| crystal | space group | method | absorption of a small sphere in water (400 to 700 nm) [μm²/μm³] | absorption of a small sphere in water (700 to 1350 nm) [μm²/μm³] |
|---|---|---|---|---|
| orthorhombic Mn3Co | Immm, orthorhombic | r2SCAN | 11 | 4.4 |
| Mg8AgAu2 | Immm | r2SCAN | 12 | 4.0 |